First-principles data

In4Au5AgSb4 (space group P-1, no. 2)
functional: r²SCAN
remark: doubtful: a label or description may not fit the structure that was computed
formation energy referenced to the C2/m phases of Au3In2Sb2 and Ag3In2Sb2: -2.165 meV atom⁻¹